First-principles data

| Formula | Space group | System | Method | Remark | Result |
|---|---|---|---|---|---|
| SiO2/4H-SiC(11-20) stack | - | Si atom (bonded to 2 O at 1.65 to 1.66 Å, 1 C at 1.89 Å and 1 Si at 2.33 Å; 1.6 Å from the defect's centre; 0.7 Å into the amorphous SiO2 from the interface) at an O vacancy (charge 0; 2.0 Å into the amorphous SiO2 from the interface) in a stack | HSE06 ΔSCF | atoms' shifts narrowly missed their lab check; one small model of the interface; the frozen core made Si's shifts 12% too large in test molecules; includes this model's interface dipole | Si 2p binding energy minus its average over interior sites of the 4H-SiC without the defect 0.84 eV |
| rutile TiO2 | P42/mnm | Os on Ti's site, net spin 0 μB at charge +4 and 1 μB at charge +3 | r2SCAN + one-dimensional multiphonon theory with HSE06 coupling | an unsure charge correction; depends on the cell's size; from an extrapolated curve; other routes probably dominate; such values missed their lab check badly, and real capture can be far faster | direct non-radiative multiphonon capture cross-section for electrons at 300 K, defect initially in charge state +4 4.5e-20 cm² |
| α-cristobalite SiO2(101) with 4.9 single silanols per nm² | - | etch step (*O)SiF3 + HF(g) + NH3(g) → *OH + NH3(g) + SiF4(g) (HF breaking the last Si-O back bond, with NH3 as the proton's relay), 1.63 nm² cell | r2SCAN+rVV10 | the saddle covers only a later part of the step | vibrational zero-point correction to the saddle-point energy relative to the infinitely separated reactants 0.17 eV |
| amorphous In-Ga-Zn-O (In:Ga:Zn = 1:3:2) | - | O atom (bonded to 1 In and 2 Ga; 2.88 Å from the defect) at an O vacancy (charge +2; the missing O was bonded to 3 Ga; nearest metals Ga at 1.9 Å, Ga at 2.1 Å, Ga at 2.4 Å, Ga at 3.3 Å and Ga at 3.3 Å) | LAK on r2SCAN geometries | such values missed their lab check; a learned potential made the glass; includes a lasting rearrangement of the glass | ¹⁷O C_Q 4.34 MHz |
| I adatom on the mixed Co/Si-terminated CoSi(100) surface with 1.9 Cp per nm² preadsorbed | - | surface cell area 1.56 nm² | rev-vdW-DF2 | this method missed its lab check on clean surfaces; the clean surface's cell may differ in width | ΔΔE_ads vs. clean surface (positive = weaker binding) -0.10 eV |
| AlN(10-10) with 1 ML OH atop surface Al and 1 ML H atop surface N (one per site) | - | band of the O-H stretch of weakly hydrogen-bonded OH bonded to Al (one mode per cell) at the reacting site after the step O-H* + SiMe3(NMe2) → O-SiMe3* + HNMe2, cell area 0.9 nm² | PBEsol | not checked against measurements; the product may have lower forms | IR intensity per cell with the field normal to the surface 74 km/mol |
| adsorbate-free Ir(111) surface | - | ordered monolayer of the phosphonic acid C18H39O3P (R-PO(OH)2 → RPO3H* + ½ H2, R = octadecyl), surface density 3.93 molecules per nm², 1 in each cell | BEEF-vdW on rev-vdW-DF2 geometries | not checked against measurements | bare-surface work function Φ0 5.71 eV |
| amorphous gallium zinc oxide with an atomic Ga:Zn ratio of 5:1 | - | O atom (bonded to 3 Ga; 3.55 Å from the defect) at an O vacancy (charge +2; the missing O was bonded to 3 Ga; nearest metals Ga at 2.2 Å, Ga at 2.3 Å, Ga at 2.4 Å, Ga at 2.9 Å and Ga at 3.3 Å) | LAK on r2SCAN geometries | such values missed their lab check; a learned potential made the glass | ¹⁷O C_Q 5.92 MHz |
| H-containing amorphous SiOCN (11 at.% H, simulated as Si40O40N18C10H14) | - | reaction Si-C + CH3OH → Si-OCH3 + H-C of one molecule with one Si-C bond, at one 1.91 Å bond picked for a low transition state, with the attacked Si bonded to 1 O and 3 C, and the leaving C to 4 Si at angles of 106°, 107° and 122° to the bond, in the product | r2SCAN+rVV10 | the glass is a bond-switching model | Bader charge on the attacked Si atom 2.95 e; Bader charge on the leaving C atom -2.22 e; partial charge (Bader) on the molecule's O -1.38 e; q_Bader(transferred H) 0.07 e |
| bare rhodium (111) substrate | - | gain peak (mostly the C-H stretch of CH3 bonded to N; the lower in wavenumber of 2 such) in the infrared difference spectrum (after less before, reacting groups only, field normal to the surface, 20 cm-1 line width) of the step SiMe3(NMe2) → SiMe3* + NMe2*, cell area 1.0 nm² | r2SCAN+rVV10 | such values missed their lab check in r2SCAN+rVV10; the product may have lower forms | harmonic vibrational wavenumber ν̃ 2831 cm⁻¹ |
| free-standing (-111) slab of monoclinic (P21/c) ZrO2 with 6 cation layers | - | H2O coverage of 2 per face, 2 Y in place of Zr and 1 missing O per 44 Å² cell, central-layer dopants | LDA on r2SCAN+rVV10 geometries | not checked against measurements | energy to dissolve bixbyite Y2O3 in the host and precipitate monoclinic ZrO2 0.601 eV per Y |
| Ru | P6_3/mmc | decohesion at a (0001) layer of cobalt atoms substituting for ruthenium, cobalt sheet concentration 3.95/nm², equivalent to 1 in every 4 primitive planar cells, neutral supercell, split at an interlayer distance of 2.13 Å | PBEsol on rescaled r2SCAN geometries | not checked against measurements; may be of another magnetic state | change in the work of rigid separation from the pure host value, per cobalt atom -0.26 eV; peak cohesive stress in unrelaxed cleavage, approximated by the stress at r2SCAN's peak-stress opening 41.4 GPa; peak traction change Δσ_max/σ_max,0 relative to the pure crystal (estimated at the r²SCAN peak opening) -1.6 % |